Simulation summary

Task: estimate the r2SCAN+rVV10 result for Ac3SbTe3 (P213).
Answer: modulus of elasticity in shear 31 GPa and Young's modulus E 77 GPa

Q: What does r2SCAN meta-GGA give for TaGe (P213)?
A: The modulus of elasticity in shear is 99 GPa and the Young's modulus E is 253 GPa.

Task: estimate the r2SCAN meta-GGA result for nickel monoboride (NiB) (I41/amd, No. 141).
Answer: modulus of elasticity in shear 114 GPa and Young's modulus E 302 GPa

Q: What does r2SCAN meta-GGA give for chromium hafnium nitride (CrHf2N4) (Pnma, No. 62)?
A: The modulus of elasticity in shear is 120 GPa and the Young's modulus E is 310 GPa.

Task: estimate the r2SCAN+rVV10 result for indium selenide (In15Se14) (R-3, No. 148).
Answer: modulus of elasticity in shear 10 GPa and Young's modulus E 24 GPa

Q: What does r2SCAN meta-GGA give for CdIn32Sn8S31 (P1)?
A: The modulus of elasticity in shear is 18 GPa and the Young's modulus E is 45 GPa.

Q: What does r2SCAN meta-GGA give for niobium zinc carbide (Nb4ZnC3) (P63/mmc, No. 194)?
A: The modulus of elasticity in shear is 144 GPa and the Young's modulus E is 354 GPa.

Q: What does r2SCAN meta-GGA give for Pr5Si4 (P6/mmm)?
A: The modulus of elasticity in shear is 43 GPa and the Young's modulus E is 107 GPa.

Task: estimate the r2SCAN+U result for Gd7Cu16TiO32 (P1).
Answer: modulus of elasticity in shear 66 GPa and Young's modulus E 175 GPa

Task: estimate the r2SCAN+U result for sodium neodymium iron oxide (NaNd2FeO6) (P21, No. 4).
Answer: modulus of elasticity in shear 31 GPa and Young's modulus E 86 GPa

Q: What does r2SCAN meta-GGA give for hafnium tungsten oxide (Hf15WO32) (P1, No. 1)?
A: The modulus of elasticity in shear is 104 GPa and the Young's modulus E is 268 GPa.

Q: What does r2SCAN meta-GGA give for BaSrPb2O6 (Pmn21)?
A: The modulus of elasticity in shear is 55 GPa and the Young's modulus E is 144 GPa.

Task: estimate the r2SCAN+U result for nickel platinum oxide (Ni2Pt5O12) (P2/m, No. 10).
Answer: modulus of elasticity in shear 48 GPa and Young's modulus E 121 GPa

Q: What does r2SCAN+rVV10 give for barium yttrium oxide (Ba2YO3) (P-3m1, No. 164)?
A: The modulus of elasticity in shear is 56 GPa and the Young's modulus E is 142 GPa.

Task: estimate the r2SCAN+rVV10 result for radium copper titanium sulfide (RaCu2TiS4) (Ama2, No. 40).
Answer: modulus of elasticity in shear 22 GPa and Young's modulus E 57 GPa

Q: What does r2SCAN meta-GGA give for hafnium zirconium germanide (HfZr4Ge3) (I4/mcm, No. 140)?
A: The modulus of elasticity in shear is 59 GPa and the Young's modulus E is 153 GPa.

Task: estimate the r2SCAN meta-GGA result for molybdenum osmium boride (MoOsB4) (Pmma, No. 51).
Answer: modulus of elasticity in shear 267 GPa and Young's modulus E 629 GPa

Q: What does r2SCAN meta-GGA give for Ti13Mo6N21 (P-31m)?
A: The modulus of elasticity in shear is 177 GPa and the Young's modulus E is 437 GPa.

Q: What does r2SCAN meta-GGA give for nickel vanadium tungsten oxide (Ni4VW3O16) (C2, No. 5)?
A: The modulus of elasticity in shear is 76 GPa and the Young's modulus E is 200 GPa.

Q: What does r2SCAN+rVV10 give for mercury germanide (Hg3Ge23) (Pm-3n, No. 223)?
A: The modulus of elasticity in shear is 47 GPa and the Young's modulus E is 115 GPa.

Q: What does r2SCAN meta-GGA give for Zr6ZnSb2 (P-62m)?
A: The modulus of elasticity in shear is 65.2 GPa and the Young's modulus E is 165 GPa.

Task: estimate the r2SCAN meta-GGA result for RbBaScWO6 (F-43m, No. 216).
Answer: modulus of elasticity in shear 97.1 GPa and Young's modulus E 242 GPa

Q: What does r2SCAN meta-GGA give for Y7Ga16Sb (P6/mmm)?
A: The modulus of elasticity in shear is 51 GPa and the Young's modulus E is 125 GPa.

Q: What does r2SCAN meta-GGA give for praseodymium ruthenium silicide (PrRu2Si2) (I4/mmm, No. 139)?
A: The modulus of elasticity in shear is 86 GPa and the Young's modulus E is 214 GPa.

Task: estimate the r2SCAN meta-GGA result for PaNi5 intermetallic (F-43m, No. 216).
Answer: modulus of elasticity in shear 76 GPa and Young's modulus E 202 GPa

Task: estimate the r2SCAN+rVV10 result for strontium cadmium arsenide (SrCd2As2) (Pnma, No. 62).
Answer: modulus of elasticity in shear 17 GPa and Young's modulus E 46 GPa

Q: What does r2SCAN meta-GGA give for ThSi (Pnma)?
A: The modulus of elasticity in shear is 38 GPa and the Young's modulus E is 101 GPa.

Q: What does r2SCAN meta-GGA give for MgBe2(PO4)2 (P21/c)?
A: The modulus of elasticity in shear is 73 GPa and the Young's modulus E is 177 GPa.

Q: What does r2SCAN meta-GGA give for fct CoPt?
A: The modulus of elasticity in shear is 98 GPa and the Young's modulus E is 258 GPa.
As measured, CoPt (phase not stated) has a Young's modulus of 196.13 GPa (tempered after quenching, partly ordered).

Q: What does r2SCAN meta-GGA give for titanium niobium oxide (TiNb3O4) (P-3m1, No. 164)?
A: The modulus of elasticity in shear is 101 GPa and the Young's modulus E is 267 GPa.

Q: What does r2SCAN meta-GGA give for TiTaW2 intermetallic (Fm-3m, No. 225)?
A: The modulus of elasticity in shear is 83 GPa and the Young's modulus E is 222 GPa.

Task: estimate the r2SCAN+rVV10 result for YGaSe2 (R-3m).
Answer: modulus of elasticity in shear 28 GPa and Young's modulus E 70 GPa